First-principles data

transition-state theory on HSE06-D3(BJ)//r²SCAN+rVV10 predicts that the reaction O-H* + MoCp2H2 → O-MoH(C5H5)2* + H2 (MoCp2H2 = bis(cyclopentadienyl)dihydridomolybdenum) on Cu2O(100) with 5.6 bridging OH per nm² (a model of copper's native oxide) (1.43 nm² cell, gas at 10 Pa) (remark: r2SCAN+rVV10 missed its lab check on sticking probabilities; a higher saddle may lie on the way; an unconfirmed saddle; with estimated vibrations) has a log10 of net reaction events per site per second at 150 °C, disregarding competing reactions of -20.4, a log10 of net reaction events per site per second at 250 °C, disregarding competing reactions of -16.5, a log10 of net reaction events per site per second at 350 °C, disregarding competing reactions of -14.0 and a log10 of net reaction events per site per second at 450 °C, disregarding competing reactions of -12.1. HSE06 (relaxed in HSE06) gives an O vacancy in amorphous In-Ga-Zn oxide (In:Ga:Zn = 3:1:2) (168-atom sample no. 5) (remark: a learned potential made the glass; not checked against measurements; the highest saddle's energy is only estimated) a migration energy for long-range transport measured from the global-minimum site, charge state +2 of 1.23 eV. scalar-relativistic r²SCAN predicts that the H + Zn system (two neutral atoms in free space) (lowest electronic state found) has a relative energy E_rel of the second-lowest vs. the lowest electronic configuration found at 0.6 Å of 0.97 eV. transition-state theory on CCSD(T)//PBE0-D3(BJ) gives the gas-phase reaction Zr(NHEt)(NMe2)3 → ZrH(NMe2)3 + HN=CHMe (remark: not checked against measurements; the saddle lies below the separated products) a log10 of the HPL rate constant k∞ in s⁻¹ at 200 °C of -5.5, a log10 of the HPL rate constant k∞ in s⁻¹ at 300 °C of -2.3 and a log10 of the HPL rate constant k∞ in s⁻¹ at 400 °C of 0.0. CCSD(T)//ωB97X-D3(BJ) gives gaseous As(iPr)Cl2 (name: dichloro(isopropyl)arsine) a vertical IP of 9.56 eV. r2SCAN meta-GGA gives Ge on Ru's site at the top of the slip by [001] on (110) in RuAl (space group Pm-3m) (remark: this method probably overstates the magnetism) a net atomic charge of Ge from Bader analysis, site nearest the fault plane of -0.81 e, a nearest-neighbour distance of Ge at the site closest to the fault plane of 2.582 Å, a net atomic charge of Ge from Bader analysis, far from the fault of -0.85 e and a nearest-neighbor distance of Ge far from the fault of 2.718 Å. B2GP-PLYP-D3(BJ)//ωB97X-D3(BJ) gives gas-phase ion-pair production with cation rearrangement (e⁻ + HfCl3(NC4H8) → HfCl3⁻ + NC4H8⁺ + e⁻) (ligand: pyrrolidino) (remark: not checked against measurements) a 0 K thermochemical limit for the reaction of 8.19 eV. HSE06+rVV10 on r²SCAN+rVV10 geometries predicts that one Sb atom on free-standing monolayer 1T-PtS2 with two S vacancies, one in each face and as close as they can be (remark: the same calculation in r2SCAN+rVV10 missed its lab check; may not be converged; the empty opening is metastable) has an E_b at the lowest-energy site, relative to the free atom (positive = bound) of 4.21 eV, an energy of the transition state for crossing the sheet, with the free atom as zero of -2.48 eV, an energy at the global minimum site vs. adatom on the pristine sheet of -3.12 eV and an energy of the penetration transition state referenced to the adatom on the pristine sheet of -1.39 eV. a collision-limit estimate on ωB97M-V//PBE0-D3(BJ) predicts that the gas-phase reaction [AlH3]2 → 2 AlH3 (remark: not checked against measurements) has a log10 of an upper bound on the high-pressure rate constant in s⁻¹ at 200 °C of 1.4, a log10 of an upper bound on the high-pressure rate constant in s⁻¹ at 300 °C of 4.1 and a log10 of an upper bound on the high-pressure rate constant in s⁻¹ at 400 °C of 5.9. PBE0-D3(BJ) gives gaseous LaCl3(C2H4) a molecular dipole of 2.57 D, a HOMO energy level of -8.64 eV, a calculated E_LUMO − E_HOMO of 6.17 eV, a zero-point energy (ZPE) of 144.6 kJ mol⁻¹, a standard entropy S° at 298 K of 465 J/(mol K) and a harmonic frequency of the mode with the highest IR intensity of 317 1/cm. DD-r²SCAN predicts that Pd on the Si site in alpha-quartz silica (space group #154) (in its lowest form at each charge) (remark: the supercell may bias an open shell's anisotropy; not checked against measurements) has a slope of defect formation energy vs. (001) biaxial tensile strain, charge state -1, Fermi level at VBM of -80 meV/%, a lowest slope of formation energy vs. tensile strain among defect orientations, uniaxial stress along [100], charge -1, Fermi level at the valence band maximum of -45 meV/% and a maximum strain derivative of the defect formation energy over orientations, uniaxial tension along [100], charge state -1, Fermi level at the VBM of -12 meV/%. DFT-LDA gives polar orthorhombic (Pca21) ZrO2 with Ga on 6.25% of the cation sites and compensating vacancies on 1.56% of the O sites ((001) film at 0% biaxial strain, one quasi-random Zr30Ga2O63 cell, single domain, axis 1 the long one and 3 along the polarization as counted from fluorite) (remark: not checked against measurements) an elastic constant C44 of 68 GPa, an elastic constant C55 of 64 GPa and an elastic constant C66 of 103 GPa. HSE06 hybrid DFT gives N on S's site beside N on S's site in the same plane in free-standing monolayer 2H-WS2 (remark: not checked against measurements) a ΔH_f of the neutral defect from N2 gas and α-S of 3.91 eV. optB88-vdW//rev-vdW-DF2 predicts that the splitting of CH2OH* into CH2* and OH* on the Al3Ti(110) surface with aluminum as the outermost layer (remark: not checked against measurements) has an energy of reaction with all species adsorbed separately of -1.49 eV. HSE06 hybrid DFT predicts that an interstitial H atom next to an interstitial H atom in zircon-type hafnium silicate (in its lowest form at each charge) (remark: the pair may not be bound; not checked against measurements) has a defect level E(+2/0) − E_v, hydrostatic strain with ΔV/V₀ = -1.5% of 3.842 eV, a defect level E(+2/0) − E_v, hydrostatic strain with ΔV/V₀ = +1.5% of 3.860 eV, a defect level E(+2/0) − E_v, (001) biaxial strain of -2% of 3.880 eV, a defect level E(+2/0) − E_v, (001) biaxial strain of +2% of 3.806 eV, a thermodynamic transition level (+2/0) relative to the valence band maximum, uniaxial stress along [100] giving -1% strain, energetically preferred orientation of 3.892 eV and a thermodynamic transition level (+2/0) relative to the valence band maximum, uniaxial stress along [100] giving +1% strain, energetically preferred orientation of 3.877 eV. r²SCAN on PBEsol geometries gives Fe_Al at the 1/2⟨110⟩ edge dislocation in cubic aluminum (space group #225) (Burgers vector 1/2⟨110⟩, line along ⟨112⟩, glide plane (111), one defect per 9.8 Å of line) (remark: this method missed its lab check; relaxed with another moment than this method's) a binding energy to the dislocation (positive = attractive) of 0.19 eV.